[TPSS] A15 V3Ge (remark: doubtful: it includes the strain energy of another functional's geometry): formation energy = -0.38 eV/atom [observed: formation enthalpy -141.2 kJ/mol (cubic, 298 K)]
[WC] MoP (P-6m2), at 6 GPa: density of states within about 0.2 eV of the Fermi level = 0.367 states/eV per atom, mean Fermi velocity = 6.509 10⁵ m/s
[PBE] cubic RbH (Fm-3m, no. 225), lattice parameters set to KH values: theoretical smallest direct gap = 2.772 eV
[PBEsol] cubic PtBiSe (P213, no. 198): bulk modulus = 108 GPa